We ran ωB97X-D3(BJ) on gaseous Hf(EtCp)(NMe2)3 (name: tris(dimethylamido)(ethylcyclopentadienyl)hafnium) and found that its smallest angle subtended at hafnium by two bonded nitrogen atoms is 102 ° and its largest N–Hf–N bond angle is 105 °. When gaseous HfCp(NMe2)3 (name: (cyclopentadienyl)tris(dimethylamido)hafnium) is calculated with ωB97X-D3(BJ), the smallest angle subtended at hafnium by two bonded nitrogen atoms is 103 ° and the largest N–Hf–N bond angle is 104 °.